First-principles data

DD-PBE0 gives O-vacancy defect in an a-Ga-Zn-O film composition of Ga:Zn = 1:2 (atomic) (156-atom sample no. 7) (remark: a learned potential made the glass; not checked against measurements; the highest saddle's energy is only estimated; corrected for the glass's own relaxation) a long-range migration barrier from the lowest-energy site, charge state +2 of 1.69 eV.